Calculated properties

Within DFT-r2SCAN, Au substituting for Mg in post-perovskite MgGeO3 [Cmcm] (1 in 6) is found to have a lattice constant a of 2.825 Å, a lattice constant b of 9.508 Å, a lattice constant c of 7.054 Å, a mean distance from the doped site to its 8 nearest neighbours of 2.364 Å and a change in volume per atom of 4.207 %. the (11-20) ScYSb2 surface [#164] (12.6 Å film) was studied in DFT-r2SCAN, where its mean distance to the nearest neighbour equals 2.924 Å, its distance between the film's outermost nuclei equals 10.78 Å and its shortest distance between two atoms equals 2.814 Å. A neutral Ar interstitial in La2TiIr4P3 [P-4m2] (30-atom cell) was studied in DFT-r2SCAN, where its largest shift of a host atom equals 1.112 Å. Ni incorporated on the Rh sublattice (Ni_Rh) in GaRh2Hf [#139] (1 in 16) was studied in BEEF-vdW, where its density of states within about 0.4 eV of the Fermi level equals 0.353 states/eV per atom. Within r²SCAN+rVV10, the (001) NbInO4 surface [#12] (13.3 Å film) (remark: doubtful: it includes the strain energy of another functional's geometry) is found to have a surface energy of 1.14 J/m2. Within HSE12s, the (100) surface of GdAu2Si2 [I4/mmm] (8.5 Å film) (remark: doubtful: it includes the strain energy of another functional's geometry) is found to have a surface energy of 1.26 J/m2. Within SCAN+rVV10, Cs4BiSbO5 [Cm] (remark: doubtful: it includes the strain energy of another functional's geometry) is found to have an energy of mixing from Cs4Sb2O5 and Cs4Bi2O5 in the Cm structure of -3.223 meV/atom. A neutral missing Sr atom (V_Sr) in Mg2SrN2 [#99] (30-atom cell, from the pure elements) was studied in MACE-MPA-0 (machine-learned potential), where its formation energy equals 1.61 eV.